Simulation summary

Q: What does DFT-PBEsol give for a neutral Se-on-S antisite in ordered Hf2Se0.5S0.5 (space group P-6m2, no. 187) (24-atom cell)?
A: The density of electronic states g(E) within roughly 0.4 eV on either side of the Fermi level is 0.458 states/eV per atom.

Q: What does DFT-r2SCAN give for the (110) facet of CuAg7 (space group P4/mmm, no. 123) (8.1 Å film)?
A: The vacuum work function is 4.1 eV.

Q: What does DFT-r2SCAN give for the (010) facet of SrHN (space group Cmcm, no. 63) (12.6 Å film)?
A: The surface energy γ is 0.6 J/m^2.

Q: What does r2SCAN+D3(BJ) give for Mo substituting for Hf (site 1 of 3) in Hf5C4N (space group C2/m) (1 in 15)?
A: The substitutional energy is 3.1 eV.

Task: estimate the DFT-r2SCAN result for Cu4Sc2YLaO8 (space group C2/m, no. 12) (remark: doubtful).
Answer: electron band mass 0.98 m0

Q: What does DFT-HSE06 give for the (101) facet of Sr2SbBr (space group I4_1/amd, no. 141) (11.6 Å film)?
A: The computed E_gap is 1.8 eV.

Q: What does rMS-RPBEl give for SnTa (space group P2_13, no. 198) (remark: doubtful: it includes the strain energy of another functional's geometry)?
A: The ΔHf is 0.0 eV/atom.

Q: What does HLE17 give for NbW2MoS8 (space group Pm)?
A: The density of electronic states g(E) within roughly 0.4 eV on either side of the Fermi level is 0.323 states/eV per atom.

Task: estimate the DFT-r2SCAN result for Sc4SiSe3 (space group I4/mmm, no. 139).
Answer: mean atomic volume 20 A^3/atom

Task: estimate the DFT-r2SCAN result for Cd substituting for Ag (next to 12 Ag) in NiAg7 (space group Fm-3m) (1 in 28).
Answer: substitutional energy -0.2 eV

Q: What does DFT-r2SCAN give for a neutral Te-site vacancy (site 1 of 2) in Zn4SSeTe2 (space group I-4, no. 82) (32-atom cell)?
A: The computed maximum gap around the Fermi energy is 1.970 eV and the computed E_gap (HOMO-LUMO) is 1.970 eV.

Q: What does r2SCAN+SOC give for Lu replacing Y (11-fold site) in Bi2GaY6 (space group P31m, no. 157) (1 in 18)?
A: The density of electronic states g(E) within roughly 0.4 eV on either side of the Fermi level is 1.231 states/eV per atom.